DFT results

H₆SeSBr₂ [R3m, no. 160]
functional: PET-MAD-S 1.6+D3(BJ) (machine-learned potential)
remark: doubtful: it relaxed to a cell whose proportions differ from the given one's by over 8%
shear modulus (Hill average): 6.24 GPa
Young's modulus (Hill average): 16.42 GPa
elastic constant C11: 33.75 GPa
elastic constant C12: 15.16 GPa
elastic constant C13: 13.20 GPa
elastic constant C33: 11.80 GPa

CdPd₃O₄ [Pm-3n, no. 223], neutral cadmium self-interstitial (Cdᵢ), 32-atom cell, from the pure elements
functional: rev-vdW-DF2
remark: doubtful: it includes the strain energy of another functional's geometry
defect formation energy: 5.50 eV

Zr₂GaB [R-3m, no. 166]
functional: r2SCAN
volume: 17.7 Å³ per atom

InGaSb₂ [Pmc2₁, no. 26], (110) slab, 11.6 Å film
functional: MS2
calculated smallest direct gap: 0.744 eV
measured: bulk Ga0.5In0.5Sb (alloy, F-43m): band gap 0.34 eV

Ba₂Rh [P-3m1, no. 164], (11-20) slab, 4.4 Å film
functional: HSE06
work function: 1.98 eV

MgZnO₂ [C222, no. 21]
functional: PBEsol
calculated widest gap near the Fermi level: 1.923 eV
calculated gap between filled and empty levels: 1.923 eV
measured: Mg0.5Zn0.5O (alloy): band gap 4.5 eV (film)

MoMn₂Al [P4/mmm, no. 123], (110) slab, 6.2 Å film
functional: PBEsol
remark: doubtful
surface energy: 2.56 J/m²

Ti₃Ta₂Ge₃ [P6₃/mcm, no. 193], neutral tantalum vacancy (V_Ta), 32-atom cell, from the pure elements
functional: r2SCAN
defect formation energy: 1.41 eV